Simulation summary

Q: What does AM05 give for Ni3In (#221) (-1.2% [001] uniaxial strain)?
A: The magnetic moment is 0.18 μB/atom.

Q: What does GAM give for Ni2PdO4 (#65) (remark: not the ground state)?
A: The magnetic moment is 0.56 μB/atom.

Task: estimate the AM05 result for MnRhPtSn (#216).
Answer: magnetic moment 1.09 μB/atom

Q: What does AM05 give for MgFe2O3 (C2/m) (at 4.5 GPa) (remark: not the ground state)?
A: The magnetic moment is 0.00 μB/atom.

Task: estimate the GGA-PBEsol result for Ba2ZrMnO6 (#225) (remark: not the ground state).
Answer: magnetic moment 0.30 μB/atom

Task: estimate the GGA-PBEsol result for ErSeF (#129).
Answer: magnetic moment 0.96 μB/atom

Task: estimate the HSE result for VFeSb (#194) (+3% strain along [1-100], no Poisson relaxation) (remark: doubtful).
Answer: magnetic moment 1.17 μB/atom

Q: What does GGA-PBEsol give for stannite-type CuMn2InSe4 (#121) (-1.5% (001) biaxial strain)?
A: The magnetic moment is 0.00 μB/atom.

Q: What does optB88-vdW give for MgLaMn2Al (#119)?
A: The magnetic moment is 0.45 μB/atom.

Q: What does r²SCAN give for TiFe2Sn (#225) (cell parameters taken from TiRu2Sn) (remark: doubtful)?
A: The magnetic moment is 0.94 μB/atom.

Task: estimate the GGA-PBEsol result for Gd3GaO (#115).
Answer: magnetic moment 0.00 μB/atom

Task: estimate the r2SCAN+rVV10 result for Fe6MnPdB4 (#38).
Answer: magnetic moment 1.42 μB/atom